{"compound": "SrRu₃Rh₃As₄", "space_group": "No. 187", "method": "GGA-PBE", "formation energy [eV per atom]": -0.44}
{"compound": "NiBe₈B", "space_group": "No. 160", "method": "r²SCAN", "formation energy [eV per atom]": 0.03}
{"compound": "NiTa₄Se₃", "space_group": "No. 26", "method": "r2SCAN+rVV10", "magnetic moment [μB per atom]": 0.00}
{"compound": "TmAg₄Al", "space_group": "No. 160", "method": "r²SCAN", "remark": "4f moments left out", "magnetic moment [μB per atom]": 0.00}
{"compound": "Ba₄Fe₃SnO₁₂", "space_group": "No. 204", "method": "r²SCAN", "formation energy [eV per atom]": -2.25}
{"compound": "TiVMoB₇", "space_group": "No. 166", "method": "GGA-PBEsol", "mean linear thermal expansion at 300 K in the full quasi-harmonic approximation by PBEsol [10⁻⁶/K]": 5.3, "share of the other modes' expansion at 300 K that stiffening modes cancel, by PBEsol [%]": 0.0}
{"compound": "AgMgO₂", "space_group": "No. 140", "method": "r²SCAN", "magnetic moment [μB per atom]": 0.00}
{"compound": "Ba₃Er₄O₉", "space_group": "No. 146", "system": "gap: HSE06, wavelength: 589, thickness: 500", "method": "PBE with independent particles and HSE06's gap, at long wavelengths", "long-wave refractive index by independent particles": 1.97, "long-wave birefringence by independent particles": 0.022}
{"compound": "K₃As₇", "space_group": "No. 160", "method": "GGA-PBE", "volume [Å³ per atom]": 36.0}
{"compound": "KAlC", "space_group": "P4/nmm", "method": "r²SCAN", "largest atomic moment [μB]": 0.10, "size of the spin polarisation at Fermi level [%]": 30}
{"compound": "SrMnAs2", "space_group": "Imm2", "method": "r²SCAN", "largest atomic moment [μB]": 3.90, "magnetisation [T]": 0.00, "size of the spin polarisation at Fermi level [%]": 0.0, "lead of parallel spins over the best other order [meV per magnetic atom]": -480}
{"compound": "Heusler Ni2MnGe", "space_group": "Fm-3m", "method": "r²SCAN", "largest atomic moment [μB]": 3.68, "magnetisation [T]": 1.06, "size of the spin polarisation at Fermi level [%]": 21, "lead of parallel spins over the best other order [meV per magnetic atom]": 83}
{"compound": "K2LiAlF6", "space_group": "P63mc", "lab value": "K2LiAlF6 (high-temperature form, P3m1): density 2.998 g/cm³ (single crystal, X-ray density, X-ray diffraction)", "method": "r2SCAN0", "computed least direct gap [eV]": 11.63, "density [g/cm³]": 3.16, "energy above competing phases [meV/atom]": -32}
{"compound": "Li₅Ni₂F₁₂", "space_group": "No. 1", "method": "r2SCAN+U", "remark": "the magnetic order is undecided", "magnetic moment [μB per atom]": 0.05}
{"compound": "ZrMnIr₂", "space_group": "No. 225", "method": "r²SCAN", "largest atomic moment [μB]": 4.10, "magnetisation [T]": 0.90, "size of the spin polarisation at Fermi level [%]": 68, "lead of parallel spins over the best other order [meV per magnetic atom]": 66}
{"compound": "tetragonal LaBiOS₂", "method": "GGA-PBE", "density [g/cm³]": 6.07, "energy above competing phases [meV/atom]": 4, "cohesive energy [eV/atom]": 4.96}